Calculated properties

| Formula | Symmetry | Functional | Remark | Energy of formation [eV per atom] |
|---|---|---|---|---|
| Y2La4Pd3Pt3 | I4/mmm | optB88-vdW | doubtful: it includes the strain energy of another functional's geometry | -1.04 |
| CdHg2STe3Zn | Cm | LDA | doubtful: it includes the strain energy of another functional's geometry | -0.28 |
| CsVTe2 | C2/c | PBEsol | - | -0.55 |
| CuAlO2 | Pna21 | HSE06 | - | -2.04 |
| HgTa3 | Pm-3n | RPA@r2SCAN | doubtful: it includes the strain energy of another functional's geometry | 0.23 |
| GeOSc3 | Pm-3m | HSE06 | doubtful: it includes the strain energy of another functional's geometry | -1.52 |
| AlN2Sc | Pmc21 | r²SCAN | doubtful: it includes the strain energy of another functional's geometry | -1.74 |
| Li4N2Zn | R-3m | r2SCAN+D3(BJ) | - | -0.51 |